DFT results

When SiH(NMe2)3 adsorbed on fluorinated anatase TiO2(101), with 5.2 terminal F and 5.2 bridging F per nm² (coverage 0.86 per nm², reacted: SiC6H19N3F (with F from the surface, unbound), 1 Si-H bond opened and 1 N-H bond formed) is calculated with RPBE-D3//r2SCAN+rVV10 (remark: not checked against measurements; electrons probably enter the slab's conduction band, so it's sensitive to the cell and method; other products may be lower), the reactive adsorption energy from the gas (negative if exothermic) is -2.55 eV.
We ran RPBE//rev-vdW-DF2 on the dissociation of adsorbed CH3CH(CH3)OH to adsorbed CH3CH(CH2)OH and H on Rh(111) with 1.9 preadsorbed acetylacetonate ligands per nm² (1.57 nm² cell, acac: acetylacetonate) (remark: the clean surface's cell may differ in width) and found that its energy of the transition state less that on the clean surface, both relative to the gas is 0.27 eV.
We ran PBEsol on HSE06 geometries on a silicon–carbon defect pair (Si(B)–C(N)) in h-boron nitride (P6_3/mmc) (at the measured lattice, charge +1, spin 1/2, about Cs symmetry, nucleus: C with 2 B at 1.51 Å and 1 Si at 1.74 Å, part of the defect and with the most spin) and found that its isotropic ¹³C hyperfine coupling a is 28.4 MHz, its axial ¹³C hyperfine coupling b (A∥ = a + 2b) is 51.5 MHz and its net spin on the atom (in its Voronoi cell) is 0.564 electrons.
When Ta diffusion along the coincident-site Ru(0001)/TiN(111) heterointerface (N-terminated TiN) (commensurate 16:13 interface supercell, rotated 13.9°, TiN strained 0.3%/0.3%) is calculated with r2SCAN (remark: this method missed its lab check; an idealized interface), the energy of the substitutional Ta above the most stable state of Ta there is 0.00 eV and the energy of the pair of substitutional Ta and a vacancy on Ru sites above the most stable state of Ta there is 0.88 eV.
When an O atom (bonded to 3 Ga; to 2 Ga and 1 Zn without the defect; 2.40 Å from the defect) at an O vacancy (charge +2; the missing O was bonded to 2 Ga and 1 Zn; nearest metals Ga at 1.9 Å, Ga at 2.0 Å, Zn at 2.0 Å, Zn at 3.2 Å and Ga at 3.3 Å) in amorphous gallium-zinc oxide (2:1 Ga:Zn) is calculated with HSE06 on r2SCAN geometries (remark: such values missed their lab check; a learned potential made the glass; includes a lasting rearrangement of the glass), the quadrupole coupling C_Q of ¹⁷O is 4.48 MHz.
We ran rev-vdW-DF2 on O adatom on Ru(0001) precovered with 5.9 CH3 per nm² (1.02 nm² surface supercell) (remark: this method missed its lab check on clean surfaces) and found that its formation energy (against H2O(g) and H2(g)) is -0.38 eV and its change in adsorption energy from the clean surface (positive if weaker) is 0.25 eV.
We ran r2SCAN on Hf-substituted R3m InGaZnO4 (In-site fraction 4%, dopant density 4.9×10²⁰ cm⁻³) (Ga and Zn ordered into distinct layers, ordered neutral dopants, lattice fixed at undoped-host r2SCAN values, 3m site) (remark: not checked against measurements; another form is close in energy, and other methods may prefer it) and found that its mean nearest-neighbor distance of Hf is 2.103 Å, its shortest nearest-neighbor distance of Hf is 2.103 Å, its longest nearest-neighbor distance of Hf is 2.104 Å, its displacement of Hf from the lattice site is 0.06 Å, its mean nearest-neighbor distance of the replaced atom in the undoped host is 2.188 Å and its mean linear lattice strain if the cell were freed is 0.061 %.
When the Ag(111) surface carrying 10.4 adsorbed bromine atoms per nm², with no termination before adsorption (surface unit cell of 0.86 nm²) is calculated with r2SCAN+rVV10 (remark: a rebuilt layer, which a real surface needn't reach), the number of broken back bonds in the cell is 21.